Calculated properties

hybrid DFT (HSE06) run on theta-Al2O3, complex formed by H in an interstitial position and O-site F, most favourable atomic arrangement for each defect charge (remark: the pair may not be bound; not checked against measurements) finished: lowest principal value of the elastic dipole (positive if it expands the crystal) (charge +2, Fermi level at the valence band top) = 0.3 eV, middle principal value of the elastic dipole (positive if it expands the crystal) (charge +2, Fermi level at the valence band top) = 8.5 eV, highest principal value of the elastic dipole (positive if it expands the crystal) (charge +2, Fermi level at the valence band top) = 9.1 eV
DFT (r2SCAN) run on low-density a-InGaZnO4 model with ρ = 5.24 g·cm⁻³, Ga atom (bonded to 4 O; 3.15 Å from the defect) at interstitial H (charge +1; as a hydroxyl; nearest metals Ga at 2.4 Å, Ga at 2.5 Å, Zn at 2.9 Å, Zn at 3.1 Å and Ga at 3.2 Å) (remark: such values missed their lab check; a learned potential made the glass) finished: quadrupole coupling C_Q of ⁷¹Ga = 9.6 MHz, field-gradient asymmetry η = 0.67
RPBE//rev-vdW-DF2 run on C2H5 adlayer on the Al-terminated Al3Ti (110) facet, in-plane cell area 1.4 nm² (remark: not checked against measurements; the surface itself rearranges; at best metastable in rev-vdW-DF2; may be far too high, as forms that rebuild the surface were set aside) finished: mean formation energy per adsorbate (7.1 per nm², against CH4(g) and H2(g)) = 2.19 eV, mean formation energy per adsorbate (10.0 per nm², against CH4(g) and H2(g)) = 3.12 eV
DFT (LDA) run on Hf0.5Zr0.5O2 with the monoclinic P21/c structure, Ba acceptors on 6.25% of the cation sublattice, O-site vacancies (3.12%) providing charge compensation, 0 GPa, Hf15Zr15Ba2O62 quasirandom supercell, single configuration finished: mean static permittivity (at fixed strain) = 18.8, lowest principal static permittivity (at fixed strain) = 15.6, middle principal static permittivity (at fixed strain) = 20.2, highest principal static permittivity (at fixed strain) = 20.6
r2SCAN+rVV10 run on α-PdCl2(110), reaction Pd(acac)* + Cl* → Pd vacancy + PdCl(acac)(g) at a top Pd atom (originally bonded to 4 Cl), surface area of 1.55 nm² per cell (remark: not checked against measurements; a state may be metastable) finished: desorption energy of the etch product = 3.67 eV
transition-state theory on ωB97M-V//r2SCAN+rVV10 run on non-crystalline SiO2 with 4.1 surface OH groups per square nanometer, bis(ethylcyclopentadienyl)ruthenium adsorbed on a full inhibitor layer of (dimethylamino)trimethylsilane (bound by SiMe3(NMe2) + H* → SiC3H9* + C2H7N; 2.8 per nm²), A = 1.45 nm² per cell (remark: not checked against measurements; one patch of a glass that a learned potential made; the slab has a lower form; with estimated vibrations) finished: log10 of the rate constant of molecular desorption in s⁻¹ (150 °C) = 10.3, log10 of the rate constant of molecular desorption in s⁻¹ (250 °C) = 11.8, log10 of the rate constant of molecular desorption in s⁻¹ (350 °C) = 12.8
PBE0-D3(BJ)//ωB97X-D3(BJ) run on the gas-phase dissociative ionization e⁻ + CaS → Ca + S⁺ + 2 e⁻ (remark: not checked against measurements) finished: thermochemical threshold energy at 0 K = 13.94 eV
HSE06 on r2SCAN geometries run on a-InZnO (In:Zn = 1:3), O atom (bonded to 1 In and 3 Zn; 3.20 Å from the defect) at interstitial H (charge -1; as H on metal; nearest metals Zn at 1.6 Å, Zn at 1.8 Å, In at 2.2 Å, Zn at 2.6 Å and Zn at 3.4 Å) (remark: such values missed their lab check; a learned potential made the glass; usually not the lowest form at this charge; includes a lasting rearrangement of the glass; the sign means little, as η is near 1) finished: quadrupole coupling C_Q of ¹⁷O = -2.07 MHz
rev-vdW-DF2 run on chain-C6 adsorbed on Ru(0001), chain-C6: a chain of bare carbon atoms (remark: this method missed its lab check) finished: formation energy (against CH4(g) and H2(g)) = 9.03 eV
transition-state theory on ωB97M(2)//PBE0-D3(BJ) run on gas-phase reaction AlEt3 + HF → AlEt2F + C2H6 (remark: not checked against measurements; the reactants first form a complex; the barrier from the reactants' complex may be much higher) finished: log10 of the rate per molecule in s⁻¹ under 100 Pa of the co-reactant (200 °C) = 5.4, log10 of the rate per molecule in s⁻¹ under 100 Pa of the co-reactant (300 °C) = 5.0, log10 of the rate per molecule in s⁻¹ under 100 Pa of the co-reactant (400 °C) = 4.7
DFT (r2SCAN) run on amorphous In-Ga-Zn oxide (In:Ga:Zn = 2:1:3), In atom (bonded to 6 O; 3.93 Å from the defect) at an O vacancy holding one H (charge -1; as H on metal; the missing O was bonded to 1 In, 1 Ga and 2 Zn; nearest metals In at 1.9 Å, Ga at 1.9 Å, Zn at 2.4 Å, Zn at 2.4 Å and Zn at 3.4 Å) (remark: not checked against measurements; a learned potential made the glass; it may ionize in a larger cell; metals trap two of the electrons, and in HSE06 such forms are almost never as stable as charge +1; without the cell's charged background, about 0.2 eV higher per unit of positive charge; with the core hole its sign may differ) finished: initial-state In 1s binding-energy shift (relative to its element's mean in the defect-free film) = 0.64 eV, initial-state In 1s binding-energy shift (relative to the same atom without the defect) = 0.21 eV
r2SCAN+rVV10 run on monoclinic HfO2 of space group P21/c doped with Gd (6.25% of cation sites) and Ti (3.12% of cation sites), compensated by vacancies on 1.56% of O sites, 0 GPa, Hf29Gd2TiO63 quasirandom supercell, single configuration (remark: not checked against measurements) finished: energy relative to the polar Pca21 phase = -37.6 meV per formula unit